crystal; space group; system; theory; calculated widest gap near the Fermi level [eV]; calculated gap between filled and empty levels [eV]
HfSiC2; R3m; -; r2SCAN; 1.601; 1.601
In2GaN3; P3m1; neutral In-on-Ga antisite (site 2 of 2), 36-atom cell; HSE06; 1.026; 1.026